r2SCAN on r2SCAN+rVV10 geometries gives a slab model of the monoclinic ZrO$_2$ ($\bar{1}$11) surface (P21/c, free-standing, 6 cation layers) (bare slab, 2 Dy_Zr + 1 V_O per 44 Å² cell, Dy in the middle layers) (remark: not checked against measurements) a ΔE$_{sol}$ per Dy, C-type Dy$_2$O$_3$ → m-ZrO$_2$ of 0.694 eV per Dy and a magnitude of the doping-induced change in the vacuum-level step of 0.38 eV.
PBEsol on r2SCAN+rVV10 geometries gives a free-standing (100) film of 6 cation layers cut from polar orthorhombic (Pca21) HfO2 (polar axis c, 1×2 cell, bare, doped with 2 Dy for Hf and 1 O vacancy per 51 Å² cell, dopants in the second cation layer) (remark: not checked against measurements) a ΔE$_{sol}$ per Dy, C-type Dy$_2$O$_3$ → m-HfO$_2$ of 0.375 eV per Dy and an E$_{vac}$ offset change vs. undoped film (dopant-side face − far face) of -0.07 eV.